compound	case	functional	remark	electron barrier [eV]	hole barrier [eV]
I4/mcm W5Si3(100)/Pbca HfO2(001) contact	-	r²SCAN+rVV10 with HSE06 band edges	this method failed a lab check: a barrier's change between two metals on one substrate	1.21	4.80
substitutional S on the Ge site at the NiGe(010)/Ge(001) interface	1.55×10¹⁴ per cm²	HSE06	an idealized interface; the same calculation in r2SCAN failed its lab check	0.64	0.11
P-3m1 TiSe2(0001)/P-4m2 HgCdTe2(112) [zincblende (110)] contact	-	r²SCAN+rVV10 with HSE06 band edges	this method failed a lab check: a barrier's change between two metals on one substrate	0.47	-0.03
α-FeSi2 on a Si(001) substrate, with In segregated at the interface	-	r²SCAN with HSE06 band edges	this method failed its lab check	0.71	0.41